First-principles data

Formula; Symmetry; System; Functional; Remark; Result
rhombohedral indium bismuth gallium oxide (InBi2GaO6); R3, rhombohedral; -; GGA-PBE; -; calculated E_gap 3.00 eV
anatase HfO2; I4_1/amd, tetragonal; neutral oxygen vacancy defect (Vac_O), 30-site supercell, μ_Hf at the Hf-rich limit; GGA-PBE; doubtful: it includes the strain energy of another functional's geometry; formation energy 1.26 eV